Computed values

With r2SCAN meta-GGA, we obtain for triclinic MnLa$_{2}$N$_{3}$ (P1) a volumetric mass density of 6.79 g/cm3, a signed distance to the hull of all other phases (positive above) of 9 meV/atom, an atomisation energy per atom of 5.51 eV/atom and a DOS at the Fermi level of 0.12 per eV per atom.
Calculations on tetragonal MoTaB (P4/mbm) with r2SCAN meta-GGA yield a theoretical VBM–CBM gap of 0.00 eV.
With r2SCAN+rVV10, we obtain for chalcopyrite AgAlSe2 (I-42d) an elongation of the Wulff polyhedron of 1.19, an ECS flatness of 1, a relative area of the most exposed facet family in the Wulff construction of 48 %, an area-weighted mean surface energy from the Wulff construction of 0.55 J m-2, a formation energy of a 5 nm nanoparticle of -0.604 eV/atom and a Wulff shape sphericity Ψ of 0.925.
Calculations on Ta4AlC3 (P63/mmc) (compare: mixture) with DFT-LDA yield a LDA-calculated energy gap of 0.00 eV. In the lab, it shows a band gap of 0 eV (β, metallic, no gap).
Calculations on rhombohedral Ba$_{2}$SbI (R$\bar{3}$m) with r2SCAN+rVV10 yield a V/N of 45.2 A^3/atom.
Calculations on cubic ordered MgTe$_{0.0625}$S$_{0.9375}$ (I$\bar{4}$3m) with r2SCANh yield a formation enthalpy of -1.63 eV/atom.
With DFT-LDA, we obtain for a N interstitial ($\mathrm{N_{i}}$) in rhombohedral Zr$_{3}$O (R32) a binding energy E$_{b}$ of one inserted N atom of 4.31 eV, a change in cell volume induced by one extra nitrogen atom of 0.4 Å3 and a N-induced change in net cell magnetic moment (one atom added) of 0.00 μ_B.
Calculations on a (131)-oriented orthorhombic Zr$_{2}$Hf surface (Cmcm) with the study of adsorption in HSE06 (starting from r2SCAN's structures) yield an E$_{ad}$ of H using HSE06 of -1.24 eV.
Calculations on trigonal Hg$_{2}$Li$_{7}$ (P$\bar{3}$m1) with r2SCAN meta-GGA yield a volumetric mass density of 4.77 g/cm3, a signed distance to the hull of all other phases (positive above) of 5 meV/atom, an atomisation energy per atom of 1.58 eV/atom and a DOS at the Fermi level of 0.44 per eV per atom.
With r2SCAN+rVV10, we obtain for Si2Te (Cmcm) a formation enthalpy of 0.00 eV/atom.
Calculations on CrAsO4 (I41md) with r2SCAN+U yield a modulus of rigidity (G) of 122 GPa and a Young's modulus of 309 GPa.
With r2SCAN meta-GGA, we obtain for a (31$\bar{1}$)-oriented monoclinic Pd$_{4}$Ni$_{3}$ surface (C2/m) a work function of 4.77 eV.
Calculations on orthorhombic Cs$_{2}$O$_{2}$ (Immm) with r2SCAN+rVV10 yield a net magnetic moment μ of 0.00 μ_B/atom.
Calculations on Ba2GeSe (Cmcm) with r2SCAN+rVV10 yield a net magnetic moment μ of 0.00 μ_B/atom.
With r2SCAN+rVV10, we obtain for α-V$_{2}$Zn$_{2}$O$_{7}$ a formation enthalpy of -2.27 eV/atom.
With r2SCAN+rVV10, we obtain for Ag16Zn8CrSn7Te8S24 (Cm) a modulus of rigidity (G) of 16 GPa and a Young's modulus of 44 GPa.
With r2SCAN meta-GGA, we obtain for Ag2CdSiTe3Se (Cm) a K$_{0}$ of 45 GPa.
With a fit to the RPA's screening (on r2SCAN's bands), we obtain for orthorhombic Sb$_{2}$Se$_{3}$ a range-separation parameter of the model dielectric function of 1.18 Å⁻¹.
Calculations on Na2ZnGe3 (Cm) with r2SCAN+rVV10 yield a net magnetic moment μ of 0.00 μ_B/atom.
Calculations on a neutral O vacancy defect ($\mathrm{Vac_{O}}$) in triclinic AlNaSi$_{3}$O$_{8}$ (P$\bar{1}$) (O-rich) with r2SCAN meta-GGA yield an E$_{f}$ of 5.62 eV.
With r2SCAN meta-GGA, we obtain for the (105) surface of CaNi2P2 (I4/mmm) (no spin) a surface formation energy of 1.08 J m-2.
With r2SCAN meta-GGA, we obtain for a (11$\bar{2}$2)-oriented hexagonal CrSr$_{3}$N$_{3}$ surface (P6$_{3}$/m) (non-spin-polarized) a work function of 2.33 eV.
Calculations on CuAu-type In$_{0.5}$Ga$_{0.5}$P with HSEsol yield a theoretical smallest valence-to-conduction band separation at the same k-point of 1.81 eV, a theoretical band gap including spin-orbit coupling of 1.77 eV, a volumetric mass density of 4.58 g/cm3 and a signed distance to the hull of all other phases (positive above) of 26 meV/atom. Experiment gives In0.5Ga0.5P (alloy, F-43m) a band gap of 1.85 eV (direct) and a band gap of 1.9 eV (298 K, direct, random alloy (disordered Ga/In)).
With r2SCAN meta-GGA, we obtain for monoclinic MgKAsO$_{4}$ (Pc) (non-spin-polarized) a volumetric mass density of 3.00 g/cm3 and an atomisation energy per atom of 4.52 eV/atom.